Simulation summary

r2SCAN run on YHf2Au7 [Pmmn, #59] finished: density = 15.81 g cm⁻³, decomposition energy (negative if stable) = 25 meV per atom, E_coh per atom = 4.72 eV atom⁻¹, density of states at the Fermi energy = 0.42 per eV per atom